Simulation summary

According to r2SCAN meta-GGA, hexagonal HfZrNi4Ga2 intermetallic (space group #187) has a field gradient Vzz (Hf) of -14.5 ×10²¹ V/m², a field gradient's asymmetry (Hf) of 0.00, a quadrupole coupling size (Hf) of 1178 MHz, a highest NQR line (Hf) of 252 MHz, a field gradient Vzz (Zr) of -5.55 ×10²¹ V/m² and a field gradient's asymmetry (Zr) of 0.00.

According to r2SCAN meta-GGA, cubic Pd6PtAg intermetallic (space group #225) has a field gradient Vzz (Pd) of -1.77 ×10²¹ V/m², a field gradient's asymmetry (Pd) of 0.64, a quadrupole coupling size (Pd) of 28.3 MHz, a highest NQR line (Pd) of 7.95 MHz, a field gradient Vzz (Pt) of 0.00 ×10²¹ V/m² and a field gradient Vzz (Ag) of 0.00 ×10²¹ V/m².